Formula	Space group	System	Theory	Remark	Result
glassy InGaZnO$_{4}$	-	O atom (bonded to 1 In and 2 Ga at 1.84 to 2.21 Å), defect-free, melt-quenched sample 8	DFT (r2SCAN)	such values missed their lab check; a learned potential made the glass	oxygen-17 quadrupolar coupling C_Q 6.25 MHz; η$_{Q}$ 0.12
gas-phase ion-pair formation e⁻ + Ir(C5Me5)(C2H4)2 → Ir(C2H4)2⁻ + C5Me5⁺ + e⁻	-	-	PBE0-D3(BJ)//ωB97X-D3(BJ)	not checked against measurements	thermodynamic energy threshold E$_{thr}$ at 0 K 9.74 eV
lone Mo adatom on Co(0001) with Mo substituting for one in four surface-layer atoms	-	-	RPBE	not checked against measurements; the added element's arrangement is assumed	hopping barrier along the easiest diffusion direction 0.468 eV
AlN(10-10), with one NH2 on each top Al and one H on each top N, after replacing 4.3 NH2 per nm² by Cl	-	surface area of 0.93 nm² per cell	r2SCAN+rVV10	-	vacuum-referenced VBM of the slab's upper half -6.19 eV; LUMO energy of the top half of the slab with respect to the vacuum level -1.37 eV
wurtzite AlN with Zn on 16.7% of the cation sites and Ta on 8.33% of the cation sites	-	stress-free, one quasi-random Al36Zn8Ta4N48 cell	DFT (r2SCAN)	the same calculation in r2SCAN+rVV10 missed its lab check	high-frequency relative permittivity ε$_{∞}$ perpendicular to c 4.81; ε∞ (E ∥ c) 5.08
clean W(110) surface	-	Br atom (bonded to 3 W of the surface) of reacted HBr (split into Br (on W) and H (on W)), surface concentration Γ = 0.88 nm⁻²	r2SCAN ΔSCF on r2SCAN+rVV10 geometries	its lab check passed, but had no case like this; other products may be lower	Br 3d5/2 core-level binding energy relative to E$_{F}$ (calibrated against one experimental peak) 69.86 eV
one V atom on free-standing graphene with a six-atom hole (one ring) whose 6 rim atoms each carry one H	-	-	rev-vdW-DF2 on r2SCAN+rVV10 geometries	not checked against measurements	cross-layer diffusion barrier starting at the landing site 1.03 eV
LuNiP	P63/mmc	r2SCAN structure	r2SCAN + Boltzmann transport with a constant mean free path	this method missed its lab check	weak-field ordinary Hall coefficient at 295 K with the magnetic field along the a axis -2.21 ×10⁻¹⁰ m³/C; ordinary Hall coefficient R$_{0}$ in the low-field limit (T = 295 K, H ∥ c, negative for electrons) 8.36 ×10⁻¹⁰ m³/C; orientation-averaged normal Hall coefficient at 295 K (low field, negative for n-type conduction) 1.31 ×10⁻¹⁰ m³/C
gas-phase dissociative attachment (e + GeH$_{3}$(NiPr$_{2}$) → NiPr$_{2}$ + GeH$_{3}$⁻)	-	-	PBE0-D3(BJ)//ωB97X-D3(BJ)	not checked against measurements	thermodynamic energy threshold E$_{thr}$ at 0 K 1.21 eV
ionizing electron–BCl(NH$_{3}$) collision in the gas phase that yields the BCl cation, a neutral NH$_{3}$ fragment and 2 free electrons	-	-	ωB97M-V//ωB97X-D3(BJ)	not checked against measurements	thermodynamic energy threshold E$_{thr}$ at 0 K 10.15 eV
polar orthorhombic (Pca21) Hf0.5Zr0.5O2 with uncompensated vacancies on 3.12% of the O sites	-	stress-free, one quasi-random Hf16Zr16O62 cell, uniform polarization reversal with the polar and spacer layers swapping roles	HSE06 on r2SCAN+rVV10 geometries	not checked against measurements	ferroelectric switching barrier 60.4 meV per formula unit
amorphous SiO$_{2}$ with 4.1 OH/nm²	-	reaction O-[C3H9Si]* + Ru(EtCp)2 → O-Ru(EtCp)* + [C3H9Si]EtCp (Ru(EtCp)2 = bis(ethylcyclopentadienyl)ruthenium) at a full inhibitor layer of (dimethylamino)trimethylsilane (bound by SiMe3(NMe2) + H* → SiC3H9* + C2H7N; 2.8 per nm²), 1.45 nm² periodic slab, gas held at 10 Pa	transition-state theory on rev-vdW-DF2//r2SCAN+rVV10	not checked against measurements; from a constrained structure, not a true saddle; one patch of a glass that a learned potential made; the final products' energy is unknown; the slab has a lower form; with estimated vibrations	log10 of the net turnover frequency in s⁻¹ at 150 °C, neglecting competing reactions -55.9; log10 of the net turnover frequency in s⁻¹ at 250 °C, neglecting competing reactions -45.8; log10 of the net turnover frequency in s⁻¹ at 350 °C, neglecting competing reactions -39.0
SF$_{6}$ adsorbate on hexagonal La$_{2}$O$_{3}$(0001) bearing 10.0 OH per nm² from hydroxylation	-	coverage 0.83 per nm², reacted: split into SF4 (unbound) and 2 × F (on La), 2 S-F bonds opened	ωB97M-V//r2SCAN+rVV10	not checked against measurements; one of several forms of this termination; the surface is metastable, as it has a lower form; other products may be lower	energy change on reactive adsorption of the gas-phase molecule (negative if exothermic) -1.98 eV
atomic O adsorbed on Ge(110), with one H on each top Ge atom	-	coverage 0.74 per nm²	r2SCAN+rVV10	at best metastable, as a reacted form is lower in r2SCAN+rVV10; a bond of the surface opens	Bader net charge on the adsorbed molecule or its fragments -1.28 e; vacuum level shift upon adsorption 0.03 eV; magnitude of the net Hirshfeld spin moment on the adsorbate 0.00 Bohr magnetons
oxidation of the Ge–H bond in the SiGe cluster model GeH$_{2}$(SiH$_{3}$)–H by HO$_{2}$⁻ in water	-	3 extra explicit waters, c(etchant) = 1 mol/L, oxidation in one step	ωB97M-V/SMD//B3LYP-D4	this method missed its lab check; the change with temperature is unreliable; B3LYP-D4 and ωB97M-V disagree, so the saddle may be misplaced; probably too high, as this functional overestimates saddles with a long O-O bond; ωB97M-V's barriers for Ge and SiGe are far above those from measured etch rates	Gibbs energy of activation at 80 °C taken as the largest increase from the reactants or any preceding minimum 145.8 kJ/mol; log10 k (Eyring, per bond, k in s⁻¹, 80 °C, 1 M etchant) -8.7
an O vacancy in amorphous In-Ga oxide (In:Ga = 1:1)	-	180-atom sample no. 1	DD-PBE0	a learned potential made the glass; not checked against measurements	percolation barrier for migration, referenced to the deepest site, charge +2 1.57 eV
gaseous FeCl2(CO)3⁻	-	anion of: tricarbonyldichloroiron	ωB97M-V//ωB97X-D3(BJ)	-	multiplicity of the most stable spin state 2
the gas-phase reaction SnH3(SiH3) → SnH3 + SiH3	-	-	CCSD(T)//PBE0-D3(BJ)	-	bond strength as the dissociation enthalpy at T = 298 K 277.7 kJ/mol
Cl-covered Si(001)-2×1 with rebonded SB steps	-	reaction SiH3(g) + Cl* → SiH3Cl(g) (abstraction by a radical) at a surface Si atom that is rebonded to a step, 4.73 nm² cell	rev-vdW-DF2//r2SCAN+rVV10	r2SCAN+rVV10 missed its lab check on barriers; a barrierless path may exist	transition state energy with respect to the isolated reactants -0.69 eV; E$_{b}$,rev referenced to the adsorbed products 0.17 eV; energetic span δE, max(E$_{j}$ − E$_{i}$) with state j after state i, desorption included 0.37 eV
ordered Hf$_{0.5}$Zr$_{0.5}$O$_{2}$	Pc, monoclinic	Pt substituting for Hf (Pt$_\text{Hf}$), polar orthorhombic phase, Hf and Zr in alternate (001) planes, charge -2, atom: O with 1 Pt at 1.98 Å, 1 Hf at 2.07 Å and 1 Zr at 2.12 Å, 2.0 Å from the defect	PBEsol ΔSCF on r2SCAN geometries	such values missed their lab check	O 1s binding energy shift with respect to the corresponding site in the pristine bulk 0.06 eV; O 1s core-level binding energy shift relative to the average over O sites in the perfect crystal -0.17 eV
vacant N site near the interface of SiO$_{2}$ on Si$_{3}$N$_{4}$	-	distance to interface 2 = 2.4 Å, in a-Si$_{3}$N$_{4}$, Si coordination number 3	hybrid DFT (HSE06)	one site in one model; this method missed its lab check	defect effective U parameter centered on charge state 0 0.40 eV
rutile GeO$_{2}$	-	N–N complex (N$_\text{O}$–N$_\text{O}$), charge +2, atom: N with 1 N at 1.24 Å and 2 Ge at 1.87 to 2.12 Å, part of the defect	PBEsol ΔSCF on r2SCAN geometries	such values missed their lab check; less sure, as charge may have moved towards the hole	N 1s BE shift referenced to the nitrogen-on-oxygen defect with charge -1 4.24 eV
the gas-phase dissociative ionization e⁻ + AlH2(SH) → AlH2⁺ + SH + 2 e⁻	-	-	B2GP-PLYP-D3(BJ)//ωB97X-D3(BJ)	not checked against measurements	thermodynamic energy threshold E$_{thr}$ at 0 K 11.13 eV
Zr in place of Ga at the 180° domain wall on (21-30) in wurtzite GaN	-	an IDB* with a kink every 2½ cells, whose step moves those kinks, charge +1, one defect per 87 Å² of wall	LDA on r2SCAN+rVV10 geometries	not checked against measurements; uncorrected for its images' field, which can attract the wall	defect-to-DW binding energy (positive means attraction) 0.169 eV; absolute domain-to-domain energy difference of the defect 0.000 eV